Calculated properties

When ZrO$_{2}$:(Y,H) in the polar Pca2₁ phase, 6.25% cation-site Y and 3.12% anion-site H (stress-free, one quasi-random Zr30Y2O62H2 cell, uniform polarization reversal with oxygen crossing the cation planes, through Pbcm) is calculated with r2SCAN+rVV10 (remark: this method missed its lab check; real films switch at far lower fields), the intrinsic coercive field from the maximum slope of the switching path, forward is 13.2 MV/cm and the intrinsic E$_{c}$ from the steepest slope of the path (backward) is 13.3 MV/cm.
When polar orthorhombic (Pca21) HfO$_{2}$ with Er on 6.25% of the cation sites and compensating vacancies on 1.56% of the O sites ((001) film at 0% biaxial strain, one quasi-random Hf30Er2O63 cell, uniform polarization reversal with oxygen crossing the cation planes, through Pbcm) is calculated with DFT-PBEsol (remark: the same calculation in r2SCAN+rVV10 missed its lab check; real films switch at far lower fields), the intrinsic coercive field from the maximum slope of the switching path, forward is 19.2 MV/cm and the intrinsic E$_{c}$ from the steepest slope of the path (backward) is 18.8 MV/cm.
When polar orthorhombic (Pca21) Hf$_{0.75}$Zr$_{0.25}$O$_{2}$ with Sc on 6.25% of the cation sites and compensating vacancies on 1.56% of the O sites (stress-free, one quasi-random Hf23Zr7Sc2O63 cell, uniform polarization reversal with oxygen crossing the cation planes, through Pbcm) is calculated with r2SCAN+rVV10 (remark: this method missed its lab check; real films switch at far lower fields), the intrinsic coercive field from the maximum slope of the switching path, forward is 17.8 MV/cm and the intrinsic E$_{c}$ from the steepest slope of the path (backward) is 17.3 MV/cm.
We ran r2SCAN+rVV10 on polar orthorhombic (Pca21) HfO$_{2}$ with Sc on 6.25% of the cation sites and compensating vacancies on 1.56% of the O sites ((001) film at -2% biaxial strain, one quasi-random Hf30Sc2O63 cell, uniform polarization reversal with the polar and spacer layers swapping roles) (remark: this method missed its lab check; real films switch at far lower fields) and found that its intrinsic coercive field from the maximum slope of the switching path, forward is 16.1 MV/cm and its intrinsic E$_{c}$ from the steepest slope of the path (backward) is 15.3 MV/cm.